{"formula": "infinite-layer LaNiO2", "case": "substitutional Rh impurity at the Ni site (Rh_Ni), 1 out of 8", "xc": "DFT-PBEsol", "remark": "doubtful", "density of states within about 0.4 eV of the Fermi level [states/eV per atom]": 0.237, "spin polarisation near the Fermi level [%]": -9.64, "net spin moment of the cell [μB]": 1.085, "largest spin moment on one atom [μB]": 0.663}
{"formula": "rhombohedral MgTe", "sg": "R-3m, rhombohedral", "xc": "HSE06+D3", "lattice constant a [Å]": 4.614, "lattice constant c [Å]": 21.43, "density [g/cm³]": 3.830, "mean distance to the nearest neighbour [Å]": 2.777, "mean spacing of the layers [Å]": 7.143, "measured": "MgTe (wurtzite, P63mc): density = 3.85 g/cm³"}
{"formula": "BaCu2Si", "sg": "P63/mmc", "case": "(11-20) surface, 10.3 Å film", "xc": "SG4", "work function [eV]": 2.77}
{"formula": "tetragonal PtPd8(001) slab", "sg": "I4/mmm, tetragonal", "case": "slab thickness = 7.8 Å", "xc": "hybrid DFT (HSE06)", "calculated band gap [eV]": 0.00}
{"formula": "orthorhombic FeCo2B4", "sg": "Immm, orthorhombic", "xc": "DFT-PBEsol", "density of states within about 0.4 eV of the Fermi level [states/eV per atom]": 0.563, "spin polarisation near the Fermi level [%]": -18.32, "largest spin moment on one atom [μB]": 1.239}
{"formula": "triclinic Nb3Te2Se4", "sg": "P1, triclinic", "xc": "r2SCAN+D3(BJ)", "mean distance from Te to its 3 nearest neighbours [Å]": 2.798}
{"formula": "orthorhombic MgZn2S2Se(100) slab", "sg": "Imm2, orthorhombic", "case": "slab thickness = 9.7 Å", "xc": "DFT (r2SCAN)", "surface energy [J/m²]": 0.51}
{"formula": "hexagonal Hf3GaN2", "sg": "P63/mmc, hexagonal", "case": "substitutional Si impurity at the Ga site (Si_Ga), Si doping level: 25%", "xc": "PBEsol+SOC", "density of states within about 0.4 eV of the Fermi level [states/eV per atom]": 0.337}